DFT results

crystal & symmetry & system & method & remark & result \\
\hline
BiScTe3 & R3m, rhombohedral & n-type conduction & r²SCAN with spin–orbit coupling & The undoped crystal's own electrons and holes change the coefficient by 10 μV/K or more up to 10¹⁹ per cm³ at 300 K, up to 10¹⁹ at 600 K and up to 10²⁰ at 900 K, and the second set's often at heavier doping and lower temperature too. Those values, of which some even have their sign reversed, hang on the gap, and on giving electrons and holes the same relaxation time. r2SCAN usually makes a gap too narrow. HSE06 gives these bands a gap of 0.02 eV & highest power factor over relaxation time (with a coefficient of at least 100 microvolt per K, 900 K) 11 ×10¹⁰ W/(m K² s) \\
GaGeSe & R-3m & electrons & HSE06 with spin–orbit coupling & - & highest power factor over relaxation time (300 K) 8.8 ×10¹⁰ W/(m K² s) \\
CsDyS2 & R-3m, rhombohedral & hole transport & r²SCAN with spin–orbit coupling & - & highest power factor over relaxation time (with a coefficient of at least 100 microvolt per K, 300 K) 7.7 ×10¹⁰ W/(m K² s) \\
C2H8NNaO6P2 & P-1 & holes & HSE06 with spin–orbit coupling & - & highest power factor over relaxation time (900 K) 15 ×10¹⁰ W/(m K² s) \\
post-perovskite CaSnO3 & - & hole transport & HSE06 with spin–orbit coupling & - & highest power factor over relaxation time (300 K) 29 ×10¹⁰ W/(m K² s); highest power factor over relaxation time (600 K) 48 ×10¹⁰ W/(m K² s); highest power factor over relaxation time (900 K) 54 ×10¹⁰ W/(m K² s) \\
Ba3Te4O11 & P-1 & holes & r²SCAN with spin–orbit coupling & The holes are so heavy that they may hop rather than move in bands, which the calculation assumes & highest power factor over relaxation time (300 K) 4.1 ×10¹⁰ W/(m K² s); highest power factor over relaxation time (600 K) 4.0 ×10¹⁰ W/(m K² s); highest power factor over relaxation time (900 K) 3.6 ×10¹⁰ W/(m K² s) \\
MgS & P63mc, hexagonal & n-type conduction & HSE06 with spin–orbit coupling & - & highest power factor over relaxation time (with a coefficient of at least 100 microvolt per K, 600 K) 5.9 ×10¹⁰ W/(m K² s); highest power factor over relaxation time (with a coefficient of at least 100 microvolt per K, 900 K) 12 ×10¹⁰ W/(m K² s) \\
TeSe & P1, triclinic & n-type conduction & HSE06 with spin–orbit coupling & - & highest power factor over relaxation time (with a coefficient of at least 100 microvolt per K, 300 K) 4.2 ×10¹⁰ W/(m K² s); highest power factor over relaxation time (with a coefficient of at least 100 microvolt per K, 600 K) 33 ×10¹⁰ W/(m K² s) \\
BaMg2Si2O7 & C2/c, monoclinic & hole transport & HSE06 with spin–orbit coupling & The holes are so heavy that they may hop rather than move in bands, which the calculation assumes & highest power factor over relaxation time (300 K) 4.5 ×10¹⁰ W/(m K² s) \\
RbSnIO6 & P6322, hexagonal & hole transport & HSE06 with spin–orbit coupling & The holes are so heavy that they may hop rather than move in bands, which the calculation assumes & highest power factor over relaxation time (300 K) 6.0 ×10¹⁰ W/(m K² s); highest power factor over relaxation time (600 K) 5.5 ×10¹⁰ W/(m K² s); highest power factor over relaxation time (900 K) 4.6 ×10¹⁰ W/(m K² s) \\
Bi2Ge3S6 & C2/m & electrons & HSE06 with spin–orbit coupling & - & highest power factor over relaxation time (with a coefficient of at least 100 microvolt per K, 300 K) 2.2 ×10¹⁰ W/(m K² s); highest power factor over relaxation time (with a coefficient of at least 100 microvolt per K, 600 K) 4.6 ×10¹⁰ W/(m K² s); highest power factor over relaxation time (with a coefficient of at least 100 microvolt per K, 900 K) 16 ×10¹⁰ W/(m K² s) \\
BaSr2Te3 & P-3m1, trigonal & hole transport & r²SCAN with spin–orbit coupling & - & highest power factor over relaxation time (900 K) 26 ×10¹⁰ W/(m K² s) \\
MoNiP2 & P63/mmc, hexagonal & n-type conduction & HSE06 with spin–orbit coupling & - & highest power factor over relaxation time (300 K) 0.13 ×10¹⁰ W/(m K² s); highest power factor over relaxation time (600 K) 0.83 ×10¹⁰ W/(m K² s); highest power factor over relaxation time (900 K) 2.1 ×10¹⁰ W/(m K² s) \\
ordered W0.75Mo0.25S2 & P-6m2, hexagonal & hole transport & r²SCAN with spin–orbit coupling & The undoped crystal's own electrons and holes change the coefficient by 10 μV/K or more up to 10¹⁸ per cm³ at 900 K, and the second set's often at heavier doping and lower temperature too. Those values hang on the gap, and on giving electrons and holes the same relaxation time. r2SCAN usually makes a gap too narrow & highest power factor over relaxation time (300 K) 4.9 ×10¹⁰ W/(m K² s); highest power factor over relaxation time (600 K) 13 ×10¹⁰ W/(m K² s); highest power factor over relaxation time (900 K) 24 ×10¹⁰ W/(m K² s) \\
Ca2Pd3O8 & R-3m, rhombohedral & hole transport & HSE06 with spin–orbit coupling & The holes are so heavy that they may hop rather than move in bands, which the calculation assumes & highest power factor over relaxation time (300 K) 14 ×10¹⁰ W/(m K² s); highest power factor over relaxation time (600 K) 15 ×10¹⁰ W/(m K² s); highest power factor over relaxation time (900 K) 18 ×10¹⁰ W/(m K² s) \\
Ba3Ca2Si2N6 & C2/c, monoclinic & n-type conduction & r²SCAN with spin–orbit coupling & - & highest power factor over relaxation time (600 K) 8.4 ×10¹⁰ W/(m K² s); highest power factor over relaxation time (900 K) 14 ×10¹⁰ W/(m K² s) \\
ordered Sn0.5Ge0.5Te & R3m, rhombohedral & hole transport & HSE06 with spin–orbit coupling & - & highest power factor over relaxation time (with a coefficient of at least 100 microvolt per K, 300 K) 3.7 ×10¹⁰ W/(m K² s) \\
BaVO2(AsO4) & P21/c & holes & HSE06 with spin–orbit coupling & - & highest power factor over relaxation time (900 K) 11 ×10¹⁰ W/(m K² s) \\
SrCd2P2 & P-3m1, trigonal & n-type conduction & HSE06 with spin–orbit coupling & - & highest power factor over relaxation time (with a coefficient of at least 100 microvolt per K, 300 K) 1.6 ×10¹⁰ W/(m K² s); highest power factor over relaxation time (with a coefficient of at least 100 microvolt per K, 600 K) 32 ×10¹⁰ W/(m K² s) \\
SrCuSbTe3 & P21/m & electrons & r²SCAN with spin–orbit coupling & The undoped crystal's own electrons and holes change the coefficient by 10 μV/K or more up to 10¹⁸ per cm³ at 600 K and up to 10¹⁹ at 900 K, and the second set's often at heavier doping and lower temperature too. Those values hang on the gap, and on giving electrons and holes the same relaxation time. r2SCAN usually makes a gap too narrow. HSE06 gives these bands a gap of 0.89 eV & highest power factor over relaxation time (900 K) 18 ×10¹⁰ W/(m K² s) \\
Na2ZnGe2S6 & Cc, monoclinic & hole transport & HSE06 with spin–orbit coupling & - & highest power factor over relaxation time (900 K) 11 ×10¹⁰ W/(m K² s) \\
Sm3AlC & Pm-3m & holes & HSE06 & - & highest power factor over relaxation time (300 K) 22 ×10¹⁰ W/(m K² s); highest power factor over relaxation time (600 K) 52 ×10¹⁰ W/(m K² s); highest power factor over relaxation time (900 K) 58 ×10¹⁰ W/(m K² s) \\
Ba2ZnO3 & C2/c, monoclinic & n-type conduction & r²SCAN with spin–orbit coupling & - & highest power factor over relaxation time (300 K) 6.0 ×10¹⁰ W/(m K² s) \\
CaCuTeF & P4/nmm & electrons & HSE06 with spin–orbit coupling & - & highest power factor over relaxation time (with a coefficient of at least 100 microvolt per K, 300 K) 18 ×10¹⁰ W/(m K² s) \\